Calculated properties

compound & system & method & remark & result \\
\hline
bare ruthenium (0001) substrate & band of the rock of CH3 bonded to N (mixed with the antisymmetric N-C stretch of CH3 bonded to N; the 3rd highest in wavenumber of 3 such; 2 modes per cell) at the reacting site before the step SiMe3* → SiMe2* + Me* (earlier: SiMe3(NMe2) dissociates at its bond to NMe2), 1.0 nm² cell & rev-vdW-DF2 & not checked against measurements & integrated IR absorption intensity per cell, polarised along the surface normal 0.0 km/mol \\
surface step Al(CH$_3$)$_3$* + ZrI$_4$* → Al(CH$_3$)$_3$I* + ZrI$_3$* at the Al-terminated (110) facet of D0_23-type ZrAl$_3$ & - & harmonic transition-state theory on optB88-vdW//rev-vdW-DF2 & the same calculation in rev-vdW-DF2 missed its lab check on barriers; close to its periodic image, so may depend on the cell's size; the path's real top is probably higher; only an estimate, as no saddle converged & log₁₀(k$_1$/s⁻¹), forward step, per site with θ = 1 for each adsorbed reactant, T = 200 °C -6.5; log₁₀(k$_1$/s⁻¹), forward step, per site with θ = 1 for each adsorbed reactant, T = 300 °C -3.3; log₁₀(k$_1$/s⁻¹), forward step, per site with θ = 1 for each adsorbed reactant, T = 400 °C -1.1 \\